According to WC, MnFe8Pd3 in Pmmm has a magnetic moment of 2.2 μB/atom. At the r2SCAN level, ZrAgAl in No. 189 shows a formation energy of -0.3 eV/atom. At the r2SCAN level, URhIn in P-62m (+1.5% biaxial strain in the (0001) plane, other dimensions held) shows a density of states within about 0.2 eV of the Fermi level of 1.211 states/eV per atom, a spin polarisation near the Fermi level of 37.84 % and a largest spin moment on one atom of 2.258 μB. According to HSE06, Rb6GaBAs4 in No. 5 (remark: doubtful) has a hole mass (harmonic mean over directions) of 2.598 m_e. At the DD-RSH-CAM level, NaGaAsH in P63mc shows a calculated smallest direct gap of 2.300 eV. At the GW (G0W0 from r2SCAN) level, Al3N2P in No. 36 shows a calculated band gap of 3.9 eV. According to SCAN, KMoOsO6 in No. 149 (on the lattice of KCrOsO6) has a magnetic moment of 0.3 μB/atom. According to r2SCAN, Pb3SnSeTe2S in No. 25 (-1.6% biaxial strain in the (001) plane) (remark: doubtful: the gap is so narrow that the bands may be crossed or inverted) has a calculated band gap of 0.1 eV.